Compound & Functional & Length of the new tin–iodine bond in the first reaction product [angstrom] & Mayer bond order of the first product's new tin–iodine bond & Charge on Sn in the first product from Hirshfeld population analysis [e] & H-C distance (new bond, second product) [angstrom] & Mayer bond order between the newly bonded H and C atoms in the second product \\
\hline
the gas-phase protolysis Sn(CH3)I3 + HI → SnI4 + CH4 & ωB97X-D3(BJ) & 2.62 & 1.08 & 0.29 & 1.10 & 1.00 \\